Simulation summary

Li2Mo3S4 [P1, #1] | HSE | computed band gap: 2.2 eV
CdV2O4 [I4_1/a, #88] | r2SCAN+U | density: 5.59 g/cm³ | energy above competing phases: -22 meV/atom [measured: CdV2O4 (Fd-3m): density = 5500 kg/m³]
Mn4Fe3Al [R-3m], (10-11) surface | r²SCAN | surface energy: 1.8 J/m2
Ba12Ru3WO28 [P-1, #2] | r²SCAN (remark: the magnetic order is undecided) | magnetic moment: 0.0 μB/atom
(11-23)-oriented ZnInPSe surface [R3m, #160] | r2SCAN+rVV10 (remark: may be polar) | surface energy: 0.9 J/m2
TaMo4Si3 [I4/mcm], (211) surface | r²SCAN | work function: 4.5 eV
(110)-oriented Ga2SiTe surface [I-42d, #122] | the study of adsorption in HSE06+D4 (starting from r2SCAN's structures) | adsorption energy of H by HSE06+D4: -0.23 eV
Cs2PrF5 [Pnma] | r2SCAN+rVV10 | formation energy: -3.7 eV/atom
Ga2SiSe [I-42d, #122], start: r²SCAN | G0W0 from r2SCAN | least direct gap by G0W0 from r2SCAN: 2.12 eV | excess of the least direct gap over the band gap by G0W0 from r2SCAN: 0.14 eV
Ca3La3Ge4 [Amm2] | r²SCAN | bulk modulus: 53 GPa
InAlO3 [P6_3/mmc, #194] | r²SCAN (remark: with most of the surface rearranged) | elongation of the equilibrium shape: 1.31 | flatness of the equilibrium shape: 1 | share of the equilibrium shape on its main form of face: 52 % | mean surface energy of the equilibrium shape: 1.285 J/m² | formation energy of a 5 nm particle: -2.434 eV per atom | sphericity of the equilibrium shape: 0.92
InAsSe [Pbam, #55] | G0W0 from r2SCAN (with r2SCAN's spin-orbit coupling added) | computed least direct gap by G0W0 with spin-orbit coupling: 1.56 eV | computed excess of the least direct gap over the band gap by G0W0 with spin-orbit coupling: 0.15 eV